Simulation summary

* α-cristobalite SiO₂(101) slab bearing 4.9 single silanols (≡Si-OH) per square nanometer of surface, band of the antisymmetric B-Cl stretch of Cl bonded to B (mixed with the skeletal bend at B bonded to two Cl and O; one mode per cell) at the reacting site after the step O-SiMe3* + BCl3 → O-BCl2* + SiMe3Cl (earlier: SiMe3(NMe2) binds at O-H and loses NMe2 as HNMe2), A_cell = 1.6 nm²: rev-vdW-DF2 (remark: such values missed their lab check in r2SCAN+rVV10; the product may have lower forms) ω_harm 881 cm-1
* (0001) face of beta-Si₃N₄ carrying 6.0 OH sites and 6.0 NH sites per nm², band of the Si-O stretch of OH bonded to Si (mixed with the antisymmetric Si-N stretch of NH bonded to two Si; the lower in wavenumber of 2 such; 6 modes per cell), A_cell = 1.5 nm²: rev-vdW-DF2 (remark: such values missed their lab check in r2SCAN+rVV10) harmonic vibrational frequency (intensity-weighted average) 853 cm-1